Simulation summary

With MACE-MPA-0 (machine-learned potential), we obtain for orthorhombic As$_3$Au$_4$PSr$_4$ (Imm2, No. 44) ((001) plane strained biaxially by -0.5%) an energy relative to the unstrained cell of 0.261 meV/atom and a mean in-plane stress, positive in tension of -0.316 GPa.
With MACE-MPA-0 (machine-learned potential), we obtain for chalcopyrite AlGaP$_2$ ((001) plane strained biaxially by +3%) an energy relative to the unstrained cell of 13.00 meV/atom and a mean in-plane stress, positive in tension of 3.283 GPa.